formula & symmetry & system & theory & result \\
\hline
WSTe & Pm & uniaxial ε_[010] = -3%, ε$_{⊥}$ = 0 & r²SCAN+D3(BJ) & mean distance to the nearest neighbour 2.525 Å; shortest distance from W to its first shell of neighbours 2.387 Å; longest distance from W to its first shell of neighbours 2.895 Å \\
BaBe$_{3}$O$_{4}$ & P-62c & same cell size and shape as SrBe$_{3}$O$_{4}$ & GGA-PBE & mean distance to the nearest neighbour 1.706 Å; mean distance from the Ba site to its 17 nearest neighbours 2.875 Å \\
Hf2ZrCN2 & C2 & +2.4% biaxial strain in the (001) plane, other dimensions held & GGA-PBE & mean distance to the nearest neighbour 2.306 Å; shortest distance from Hf to its first shell of neighbours 2.295 Å; longest distance from Hf to its first shell of neighbours 2.367 Å \\
Mg3Zn2O5 & R-3m & +3% uniaxial strain along [0001], other dimensions held & GGA-PBEsol & mean distance to the nearest neighbour 2.130 Å; shortest distance from Mg to its first shell of neighbours 2.120 Å; longest distance from Mg to its first shell of neighbours 2.136 Å \\